Simulation summary

Compound & Symmetry & Method & Hole polaron binding energy (Fröhlich model) [meV] & Electron Fröhlich polaron binding energy [meV] \\
\hline
Cu2ZnSiSeS3 & Cm & r2SCAN & 24 & 12 \\
HgZnSe2 & Pmn21 & r2SCAN & 15 & 5 \\
trirutile-type MgTa2O6 & - & r2SCAN & 275 & 276 \\
WMoSe4 & P-6m2 & r2SCAN & 1 & 1 \\